Calculations on adsorption structure of O3 on bare, non-hydroxylated m-ZrO2(001) (coverage 0.93 per nm², reacted: split into O2 (on Zr) and O (on O and Zr), 1 O-O bond opened) with RPBE-D3//r2SCAN+rVV10 (remark: the surface is metastable, as it has a lower form; other products may be lower) yield a reaction energy for chemisorption from the gas, with reaction at the surface (negative = exothermic) of -1.18 eV.
Calculations on TaCl5 on the clean bixbyite In2O3(111) surface (coverage 0.56 per nm², reacted: split into TaCl4 (on In and O) and Cl (on In), 1 Ta-Cl bond opened) with HSE06-D3//r2SCAN+rVV10 (remark: not checked against measurements; other products may be lower) yield a reaction energy for chemisorption from the gas, with reaction at the surface (negative = exothermic) of -4.18 eV.
With HSE06-D3//r2SCAN+rVV10, we obtain for WF6/TiO2-terminated tetragonal SrTiO3(001) (clean) (coverage 0.83 per nm², reacted: split into WOF5 (with O from the surface, on Ti) and F (on Sr and Ti), 1 W-F bond opened) (remark: not checked against measurements; the real surface's reconstruction is left out; other products may be lower) a reaction energy for chemisorption from the gas, with reaction at the surface (negative = exothermic) of -3.25 eV.
With r2SCAN+rVV10, we obtain for the Cl2/Si0.5Ge0.5(100) adsorption system, clean p(2×2) substrate with buckled dimers (coverage 0.82 per nm², reacted: split into 2 × Cl (on Si), 1 Cl-Cl bond opened) (remark: this method missed its lab check; one random arrangement of the alloy) a reaction energy for chemisorption from the gas, with reaction at the surface (negative = exothermic) of -5.18 eV.
With rev-vdW-DF2, we obtain for GeH4 on an otherwise clean Cu(100) surface (coverage 0.99 per nm², reacted: split into GeH3 (on Cu) and H (on Cu), 1 Ge-H bond opened) (remark: the same calculation in r2SCAN+rVV10 missed its lab check) a reaction energy for chemisorption from the gas, with reaction at the surface (negative = exothermic) of -1.05 eV.
With HSE06-D3//r2SCAN+rVV10, we obtain for TMIn on the bare InAs(110) surface (coverage 0.64 per nm², reacted: split into InC2H6 (on As) and CH3 (on In), 1 In-C bond opened) (remark: the same calculation in r2SCAN+rVV10 missed its lab check; other products may be lower) a reaction energy for chemisorption from the gas, with reaction at the surface (negative = exothermic) of -1.73 eV.
Calculations on acetic acid adsorbed on GaN(10-10), with one NH2 on each top Ga and one H on each top N (coverage 1.01 per nm², reacted: split into C2H3O2 (unbound) and H (on N), 1 O-H bond opened) with HSE06-D3//r2SCAN+rVV10 (remark: not checked against measurements; other products may be lower) yield a reaction energy for chemisorption from the gas, with reaction at the surface (negative = exothermic) of -1.25 eV.
With rev-vdW-DF2//r2SCAN+rVV10, we obtain for Cl2 on unpassivated GaAs(110) (coverage 0.74 per nm², reacted: split into Cl (on As) and Cl (on Ga), 1 Cl-Cl bond opened) (remark: the same calculation in r2SCAN+rVV10 missed its lab check; other products may be lower) a reaction energy for chemisorption from the gas, with reaction at the surface (negative = exothermic) of -3.11 eV.
Calculations on NF3* on bixbyite Y2O3(111) fluorinated with 3.1 bridging F per nm² (coverage 0.52 per nm², reacted: split into NO (with O from the surface, on O and Y) and 3 × F (on Y), 3 F-N bonds opened) with r2SCAN+rVV10 (remark: not checked against measurements; other products may be lower) yield a reaction energy for chemisorption from the gas, with reaction at the surface (negative = exothermic) of -7.04 eV.
Calculations on Sn(NMe2)4 adsorbed on clean Al(111) (coverage 0.91 per nm², reacted: split into SnC6H18N3 (on Al) and C2H6N (on Al), 1 Sn-N bond opened) with r2SCAN+rVV10 (remark: this method missed its lab check; other products may be lower) yield a reaction energy for chemisorption from the gas, with reaction at the surface (negative = exothermic) of -3.31 eV.
With ωB97M-V//r2SCAN+rVV10, we obtain for WF6 adsorbed on amorphous Si3N4 with 4.3 F and 4.3 NH per nm² (coverage 0.86 per nm², reacted: split into WF5 (on N) and F (on Si), 1 W-F bond opened) (remark: not checked against measurements; one small patch, and a learned potential made the glass; the surface is metastable, as it has a lower form; other products may be lower) a reaction energy for chemisorption from the gas, with reaction at the surface (negative = exothermic) of -0.96 eV.
Calculations on GaMe3 adsorbed on bare Si(111), with adatoms and rest atoms (2×2) (coverage 0.65 per nm², reacted: split into GaC2H6 (on Si) and CH3 (on Si), 1 Ga-C bond opened) with ωB97M-V//r2SCAN+rVV10 (remark: the same calculation in r2SCAN+rVV10 missed its lab check; other products may be lower) yield a reaction energy for chemisorption from the gas, with reaction at the surface (negative = exothermic) of -2.75 eV.
Calculations on BCl3 adsorbed on bare 4H-SiC(11-20) (coverage 0.93 per nm², reacted: split into BCl2 (on C and Si) and Cl (on Si), 1 B-Cl bond opened) with HSE06-D3//r2SCAN+rVV10 (remark: the same calculation in r2SCAN+rVV10 missed its lab check; other products may be lower) yield a reaction energy for chemisorption from the gas, with reaction at the surface (negative = exothermic) of -3.69 eV.
Calculations on ZnEt2 adsorbed on bare rutile GeO2(110) (coverage 0.93 per nm², reacted: split into ZnC2H5 (on O) and C2H5 (on Ge), 1 Zn-C bond opened) with RPBE-D3//r2SCAN+rVV10 (remark: not checked against measurements; depends on the slab's thickness; other products may be lower) yield a reaction energy for chemisorption from the gas, with reaction at the surface (negative = exothermic) of -2.51 eV.
Calculations on NF3 adsorbed at a hydroxylated β-Ga2O3(010) surface with 5.8 singly coordinated and 5.8 bridging OH per nm² (coverage 0.73 per nm², reacted: split into NOF (with O from the surface, unbound) and 2 × F (on Ga), 2 F-N bonds opened) with rev-vdW-DF2//r2SCAN+rVV10 (remark: not checked against measurements; other products may be lower) yield a reaction energy for chemisorption from the gas, with reaction at the surface (negative = exothermic) of -4.25 eV.
Calculations on acetic acid adsorbed on bare Ge(111), with adatoms and rest atoms (2×2) (coverage 0.60 per nm², reacted: 1 of its O on 1 Ge, 1 of its C on 1 Ge, inserted into a surface bond, and in the surface 1 Ge-Ge bond opened) with HSE06-D3//r2SCAN+rVV10 (remark: the same calculation in r2SCAN+rVV10 missed its lab check; other products may be lower) yield a reaction energy for chemisorption from the gas, with reaction at the surface (negative = exothermic) of -0.50 eV.